First-principles data

According to r2SCAN meta-GGA, Hg2TaAsO6 in P312 has a formation energy of -1.60 eV per atom.